| crystal | space group | system | functional | remark | surface energy σ [J/m²] |
|---|---|---|---|---|---|
| (11-20) Sr3NBi surface | P63/mmc, hexagonal | 14.5 Å thick film | MACE-MPA-0+D3(BJ) (machine-learned potential) | - | 0.74 |
| (11-20) PbSnSSe surface | R3m, rhombohedral | 4.2 Å thick film | DFT (PBEsol) | doubtful: the cells may differ in a second way, such as a distortion that only some of them made, so their differences needn't come from the stated change | 0.24 |
| (010) Pd5Se4 surface | P21/c, monoclinic | 9.2 Å thick film | optB88-vdW | doubtful: it includes the strain energy of another functional's geometry | 1.07 |
| MgNi2Al | Fm-3m | (110) surface, 4.1 Å film | DFT-LDA | doubtful: it includes the strain energy of another functional's geometry | 1.74 |